Y on Al's site next to a vacancy of N in wurtzite AlN [P63mc] (charge -2, spin 1/2, about Cs symmetry, nucleus: Al with 3 N at 1.93 to 1.99 Å, 2.84 Å from the atom with the most spin, mean of 2 alike) was studied in PBEsol on HSE06 geometries (remark: the isotropic part lacks core polarization), where its isotropic ²⁷Al hyperfine coupling a equals 278 MHz and its axial ²⁷Al hyperfine coupling b (A∥ = a + 2b) equals 14.1 MHz.